First-principles data

Task: estimate the ωB97M-V//ωB97X-D3(BJ) result for the gas-phase ligand exchange Rh(EtCp)(CO)2 + AlCl3 → RhCl(CO)2 + Al(EtCp)Cl2 (remark: not checked against measurements).
Answer: enthalpy change from reactants to products at 298 K 145.9 kJ/mol, molar Gibbs energy change on reaction at 100 °C and a pressure of 1 bar 138.5 kJ/mol, molar Gibbs energy change on reaction at 200 °C and a pressure of 1 bar 136.5 kJ/mol, molar Gibbs energy change on reaction at 300 °C and a pressure of 1 bar 134.4 kJ/mol and molar Gibbs energy change on reaction at 400 °C and a pressure of 1 bar 132.3 kJ/mol

Task: estimate the r2SCAN-D4//ωB97X-D3(BJ) result for the gas-phase protolysis Mo((CH3)3CN)2Cl2 + HI → Mo((CH3)3CN)2ClI + HCl (remark: the same calculation in ωB97M-V missed its lab check on transition metals' reaction enthalpies).
Answer: enthalpy change from reactants to products at 298 K -3.8 kJ/mol

Task: estimate the PW6B95-D3(BJ)//ωB97X-D3(BJ) result for the gas-phase protolysis Mo((CH3)3CN)2Cl2 + CH3OH → Mo((CH3)3CN)2(CH3O)Cl + HCl (remark: the same calculation in ωB97M-V missed its lab check on transition metals' reaction enthalpies).
Answer: enthalpy change from reactants to products at 298 K 35.8 kJ/mol

Q: What does ωB97M-V//ωB97X-D3(BJ) give for the gas-phase protolysis BBr3 + H2O2 → BBr2OOH + HBr?
A: The enthalpy change from reactants to products at 298 K is -62.8 kJ/mol, the molar Gibbs energy change on reaction at 100 °C and a pressure of 1 bar is -60.4 kJ/mol, the molar Gibbs energy change on reaction at 200 °C and a pressure of 1 bar is -60.0 kJ/mol, the molar Gibbs energy change on reaction at 300 °C and a pressure of 1 bar is -59.7 kJ/mol and the molar Gibbs energy change on reaction at 400 °C and a pressure of 1 bar is -59.4 kJ/mol.

Q: What does r2SCAN-D4//ωB97X-D3(BJ) give for the gas-phase silylation Ni(Me-amd)2 + SiH4 → Ni(Me-amd)(SiH3) + HMe-amd (HMe-amd: N,N'-dimethylacetamidine, Me-amd: N,N'-dimethylacetamidinate) (remark: not checked against measurements)?
A: The enthalpy change from reactants to products at 298 K is 118.7 kJ/mol.

Task: estimate the CCSD(T)//ωB97X-D3(BJ) result for the gas-phase insertion GeH4 + SiF2 → GeH3SiHF2.
Answer: enthalpy change from reactants to products at 298 K -135.1 kJ/mol

Q: What does PBE0-D3(BJ)//ωB97X-D3(BJ) give for the oxidative addition IrCl(CO)2(g) + HI(g) → IrHClI(CO)2(g) (remark: the same calculation in ωB97M-V missed its lab check on transition metals' reaction enthalpies)?
A: The enthalpy change from reactants to products at 298 K is -126.3 kJ/mol.

Task: estimate the PW6B95-D3(BJ)//ωB97X-D3(BJ) result for the gas-phase protolysis Pt(CH3)CpI2 + HI → PtCpI3 + CH4 (remark: the same calculation in ωB97M-V missed its lab check on transition metals' reaction enthalpies).
Answer: enthalpy change from reactants to products at 298 K -89.9 kJ/mol